Simulation summary

C₃H₉Li₂NO₇S in P1̄, No. 2 by r2SCAN+rVV10 -> average Bader volume of Li 3.0 Å³, average Bader volume of C 7.3 Å³, average Bader volume of O 16.9 Å³, average Bader volume of N 12.0 Å³, average Bader volume of H 4.1 Å³, average Bader volume of S 3.5 Å³
radium gold oxide RaAuO₂ in C2/m, No. 12 by r²SCAN -> average Bader volume of Ra 26.8 Å³, average Bader volume of Au 23.2 Å³, average Bader volume of O 13.5 Å³
rubidium thallium vanadium fluoride RbTl₂VF₆ in P2₁/c, No. 14 by r2SCAN+U -> average Bader volume of Rb 25.3 Å³, average Bader volume of Tl 31.0 Å³, average Bader volume of V 7.8 Å³, average Bader volume of F 15.4 Å³
CsTlTiF6 in P312 by r²SCAN -> average Bader volume of Cs 38.9 Å³, average Bader volume of Tl 32.1 Å³, average Bader volume of Ti 6.5 Å³, average Bader volume of F 17.2 Å³